Calculated properties

Ag1 F6 Pt1 in #2 by r2SCAN => V/N 14 Å³ per atom
Ca1 P1 Sn1 (110) surface in #129, outermost layer Ca1 P1 Sn1, subsurface Ca1 P1 Sn1 by r²SCAN+rVV10 => surface formation energy 0.6 J m⁻²
Ag1 Ba1 Se3 Y1 in #63, vacant selenium site (VSe), at (0, 0.36, 0.05), Wyckoff 8f by r²SCAN+rVV10 with HSE06 band edges (remark: further charges may be stable) => FWHM at 300 K of the luminescence from electron capture by a centre of charge +1 0.39 eV
Ga1 Se8 Ti2 V2 (011) surface in #44, outermost layer Ga, subsurface Se, from the bulk band edges by r2SCAN => electron affinity (EA) 5.5 eV
beta-Ga2O3, lithium in an interstitial position neighboring carbon substituting for oxygen (Li_i–C_O) by HSE06 => association energy (Fermi energy at mid-gap, isolated defects minus complex) -0.62 eV, association energy (Fermi energy at the conduction band edge, isolated defects minus complex) 1.21 eV, association energy (neutral pair from neutral constituents, isolated defects minus complex) 0.61 eV
NbV0.5P0.5O5 in #62, configurationally random alloy by r2SCAN => V/N 15 Å³ per atom
Ni6 Si4 Y1 (0001) surface in #187, outermost layer Ni3Si3, subsurface YNi3Si by r2SCAN => E_vac − E_F 4.8 eV
BaIrF6 in R-3, (14-50) surface, ending in F (out of BaIrF2) over half a plane of F, half a plane of F, BaIrF (out of BaIrF2) and 2 F by r2SCAN => occupied surface-state level above the bulk VBM 0.26 eV, isotropic surface stress f (tensile positive) 0.4 N/m
SrNi2(AsO4)2 in R-3, (01-15) surface, ending in O over 2 O by r²SCAN+U => occupied surface-state level above the bulk VBM 0.37 eV, onset of empty surface states below the bulk CB edge 0.90 eV, isotropic surface stress f (tensile positive) -0.1 N/m
Br2 Sr1 (001) surface in #62, outermost layer a half layer of Br, subsurface Sr, a half layer of Br and 2 Br, from the bulk band edges by r²SCAN+rVV10 => electron affinity (EA) 3.1 eV
Mg2BrCl3 in R-3m, interstitial H by DD-RSH-CAM => donor level (+1/0) above E_v 4.91 eV, donor level (+1/0) below E_c 3.51 eV, acceptor level (0/-1) above E_v 5.12 eV, acceptor level (0/-1) below E_c 3.30 eV
La0.7Ca0.3Mg2Ni9 in R-3m, random alloy by r2SCAN => heat of mixing 0.7 meV atom⁻¹, regular-solution interaction parameter 0.042 eV per shared site, net spin moment m_s 0.28 μB/atom, theoretical density 7.14 g cm⁻³, (V − V_Vegard)/V_Vegard 0.0 %
In6Bi in R-3, (10-10) surface, ending in In over Bi and, on the other side, ending in In over In and In by r2SCAN => γ_avg 0.35 J m⁻², half the trace of the mean surface stress tensor (tensile positive) 0.0 N/m
Ag3 S4 Ta1 in #215, fluorine substituting for sulfur (FS) by r²SCAN+rVV10 with HSE06 band edges => emission FWHM at 300 K for hole capture in charge state 0 0.45 eV
Br3 In1 in #148 by HSE06 => theoretical E_g (monolayer) 4.22 eV
Cl3 Cr1 in #148 by r²SCAN+U+rVV10 => net moment μ_net of the free-standing layer 3 μB per formula unit, layer thickness d (between outermost atomic centres) 2.67 angstrom, monolayer strain on release from the crystal 0.0 %, center-to-center distance between adjacent layers in the bulk 5.75 angstrom, distance of closest approach between atoms of different layers 3.64 angstrom
Be1 Se4 Zn3 in #215, aluminum substituting for zinc (AlZn) by DD-RSH-CAM => transition level (+1/-1) above E_v 3.45 eV, transition level (+1/-1) below E_c 0.15 eV
Mg1 O1, migration of the palladium interstitial, doubly positive by r2SCAN => migration barrier for 3D percolation 1.11 eV
P4 Zn1 in #92, nitrogen substituting for phosphorus (NP), 8b position, fractional coordinates 0.01, 0.9, 0.13, optimal growth conditions for forming the defect by r²SCAN with HSE06 band edges (remark: further charges may be stable) => formation energy with the Fermi level at midgap 1.31 eV
B2 Ir3 Tm1 (11-21) surface in #191, outermost layer a half layer of Ir, subsurface TmIr2B2 by r2SCAN => surface formation energy 2.0 J m⁻²
Ir2 O12 Y5 (11-2) surface in #12, outermost layer O, subsurface IrO4 by r2SCAN => atom-projected moment m of the Ir atoms closest to the surface 0.72 Bohr magnetons
As3 Sb1 Se6 (001) surface in #11, outermost layer Se, subsurface As, from the bulk band edges by r²SCAN+rVV10 => electron affinity (EA) 4.5 eV
zinc-blende MgTe, iodine substituting for tellurium (ITe), at the defect's most favorable μ limit by r²SCAN+rVV10 with HSE06 band edges => formation energy (charge +1, Fermi level at VBM) -1.53 eV, formation energy (charge 0, Fermi level at VBM) 1.58 eV, formation energy (charge -1, Fermi level at VBM) 4.91 eV, formation energy (charge -2, Fermi level at VBM) 8.90 eV
chalcopyrite-type CuPN2, oxygen substituting for nitrogen (ON) by HSE06 => transition level (+1/-1) above E_v 2.10 eV, transition level (+1/-1) below E_c 1.19 eV